Compound, Symmetry, Theory, Formation energy [eV/atom]
PdSr2O3, Immm, HSE06, -2.13
Zr4BN3, Pm-3m, r2SCAN, -1.67
Mn2BaO4, Pbcn, r2SCAN, -2.44
GaIn7O12, C2/c, HSE06, -1.65
RuCaO4, P2/c, r2SCAN, -1.81
CuBa2O3, Immm, r²SCAN+rVV10, -2.25
SrMgCl4, I41/a, r2SCAN, -2.48
Cd2Ho, P6/mmm, r2SCAN, -0.37